Computed values

Task: estimate the ωB97M-V//ωB97X-D3(BJ) result for the gas-phase dissociative ionization e⁻ + Ru(MeCp)H → RuH + MeCp⁺ + 2 e⁻ (remark: not checked against measurements; a ground state's spin is unsure).
Answer: E_th (thermochemical, 0 K) 11.72 eV

Task: estimate the CCSD(T)//ωB97X-D3(BJ) result for the gas-phase dissociative electron attachment e⁻ + CF2Cl → CF2 + Cl⁻ (remark: not checked against measurements).
Answer: E_th (thermochemical, 0 K) -1.55 eV

Q: What does CCSD(T)//ωB97X-D3(BJ) give for dissociative electron capture by As(SiH3)3 in the gas phase giving As(SiH3)2 + SiH3⁻ (remark: not checked against measurements)?
A: The E_th (thermochemical, 0 K) is 1.47 eV.

Task: estimate the CCSD(T)//ωB97X-D3(BJ) result for the gas-phase dissociative ionization e⁻ + MoCl3Br2 → MoCl3Br + Br⁺ + 2 e⁻ (remark: not checked against measurements; some of this molecule's thresholds have a large triples correction).
Answer: E_th (thermochemical, 0 K) 12.94 eV

Q: What does B2GP-PLYP-D3(BJ)//ωB97X-D3(BJ) give for the gas-phase dissociative electron attachment e⁻ + Ir(iPr-amd)(CO)2 → Ir(CO)2 + iPr-amd⁻ (iPr-amd: N,N'-diisopropylacetamidinato) (remark: not checked against measurements)?
A: The E_th (thermochemical, 0 K) is 2.90 eV.

Q: What does B2GP-PLYP-D3(BJ)//ωB97X-D3(BJ) give for the gas-phase dissociative ionization e⁻ + ZnCl(hfac) → Zn(hfac) + Cl⁺ + 2 e⁻ (hfac: hexafluoroacetylacetonato) (remark: not checked against measurements)?
A: The E_th (thermochemical, 0 K) is 17.26 eV.

Q: What does CCSD(T)//ωB97X-D3(BJ) give for the dissociation of an isolated GeCl2I2 molecule into GeCl2I and I⁻ upon capture of a free electron (remark: not checked against measurements)?
A: The E_th (thermochemical, 0 K) is -0.51 eV.

Task: estimate the ωB97M-V//ωB97X-D3(BJ) result for the gas-phase dissociative electron attachment e⁻ + GeMe3(SMe) → GeMe2(SMe)⁻ + CH3 (remark: not checked against measurements).
Answer: E_th (thermochemical, 0 K) 1.60 eV